formula & space group & system & functional & calculated highest occupied to lowest unoccupied eigenvalue gap [eV] \\
\hline
triclinic Ge$_7$S$_3$SeTe$_3$ & P1 & neutral interstitial S, 70-atom cell & HSE06 hybrid DFT & 0.089 \\